First-principles data

- bare Mo(110) slab, reaction MoCl5 → MoCl4* + Cl* at a full inhibitor layer of diethyl sulfide (bound by Et2S → C2H5S* + C2H5*; 2.6 per nm²), less one molecule per cell,, 1.54 nm² cell, gas at 10 Pa: transition-state theory on r2SCAN+rVV10 (remark: not checked against measurements; an unconfirmed saddle; the inhibitors move aside, over an unknown barrier; the product can fall back, so it assumes a further step that takes 1 s; the reference layer relaxed to a lower form; with estimated vibrations) log10 of the net rate per site in s⁻¹ at 250 °C, ignoring competing reactions 0.2, log10 of the net rate per site in s⁻¹ at 400 °C, ignoring competing reactions 0.2, log10 of the net rate per site in s⁻¹ at 550 °C, ignoring competing reactions 0.1
- gas-phase reaction Al(Me-amd)I2 → Al(CH3NC(CH3)NCH2)I2 + H, Me-amd: N,N'-dimethylacetamidinate: a collision-limit estimate on r2SCAN-D4//PBE0-D3(BJ) with Lindemann falloff (remark: not checked against measurements) log10 of the upper-bound rate coefficient in s⁻¹ (300 °C, 100 Pa N2 buffer gas) -15.3
- InGaZnO4 (IGZO) (P2/m), F interstitial, with its cations ordered, net spin 1 μB at charge 0 and 0 μB at charge -1: DD-r2SCAN (1−/0) acceptor level above the valence band 1.55 eV, (1−/0) acceptor level below the conduction band 2.54 eV
- the gas-phase reaction SiHMe(OEt)2 + NH3 → SiH(NH2)(OEt)2 + CH4: r2SCAN-D4//PBE0-D3(BJ) reaction enthalpy at 298 K -68.3 kJ/mol
- a-Al2O3 with 7.2 F/nm², reaction F* + MoOCl4 → Cl* + MoOFCl3, 1.11 nm² cell, gas at 10 Pa: transition-state theory on rev-vdW-DF2//r2SCAN+rVV10 (remark: this method missed its lab check on sticking probabilities; a lower path may exist; one patch of a glass that a learned potential made; the slab has a lower form) log10 of the back-reaction rate constant in s⁻¹ at 250 °C 11.1, log10 γ (γ = reaction probability per collision) at 250 °C -6.5
- dimerized Ge(100)-(2×1) surface saturated with one H atom per dimer atom, Ge2H6 adsorbed, 1.28 nm² cell, gas at 10 Pa: transition-state theory on ωB97M-V//r2SCAN+rVV10 (remark: not checked against measurements) base-10 logarithm of the equilibrium fractional coverage of the intact adsorbate at 250 °C, without reactions -7.6
- the reaction RuCl2(CO)3* + Zn* → RuCl(CO)3* + ZnCl* on Ru(0001): optB88-vdW//rev-vdW-DF2 (remark: this method puts whole depositions too far uphill) reaction energy for separately adsorbed reactants and products -0.24 eV
- bare monoclinic HfO2(-111), Cl atom (bonded to 3 Hf of the surface) of the adsorbed product of the step HfCl3* → HfCl2* + Cl* (earlier: HfCl4 dissociates at its bond to Cl), coverage 0.76 per nm²: HSE06 ΔSCF on r2SCAN+rVV10 geometries (remark: not checked against measurements; the product may have lower forms) ΔEB(Cl 2p3/2) relative to Hf-bonded Cl in HfCl4 gas -2.37 eV
- the reaction CH4* → CH3* + H* on Si-terminated MnP-type RhSi(011) (axes b < a < c): RPBE//rev-vdW-DF2 activation barrier relative to the adsorbed reactant 1.34 eV, transition-state energy relative to the gas-phase reactant 1.43 eV
- first intermediate of Si-N bond cleavage by HF2⁻ in the silicon nitride cluster model Si(NH2)3-NHSiF3 in aqueous solution, 3 further explicit waters, etchant at 1 mol/L, associative path; at this point: adduct: B3LYP-D4/C-PCM Si–N_LG distance (LG: leaving group) 1.768 Å, Si-F bond length (entering group) 1.742 Å, angle subtended at the central atom by the added group and the leaving group 88 °
- free-standing (110) slab of monoclinic (P21/c) ZrO2 with 8 cation layers, with 3 × (O replaced by 2 F) on each face per 39 Å² cell: r2SCAN+rVV10 (remark: not checked against measurements) layer-averaged cation Bader charge (cation layer 1 from the surface, mean of top and bottom) 2.74 e, layer-averaged cation Bader charge (cation layer 2 from the surface, mean of top and bottom) 2.73 e, layer-averaged cation Bader charge (cation layer 3 from the surface, mean of top and bottom) 2.67 e, layer-averaged cation Bader charge (cation layer 4 from the surface, mean of top and bottom) 2.67 e
- amorphous InZnO_x (In/Zn = 1/1), Zn atom (neighbours O at 1.88, 1.92 and 1.95 Å; H at 1.67 Å; nearest metal Zn at 2.96 Å; 1.67 Å from the defect) at interstitial H (charge -1; as H on metal; nearest metals Zn at 1.7 Å, In at 1.8 Å, In at 3.1 Å, Zn at 3.1 Å and In at 3.3 Å): LAK on r2SCAN geometries (remark: such values missed their lab check; a learned potential made the glass; usually not the lowest form at this charge; includes a lasting rearrangement of the glass) ⁶⁷Zn quadrupolar coupling constant C_Q 14.9 MHz, EFG tensor asymmetry 0.23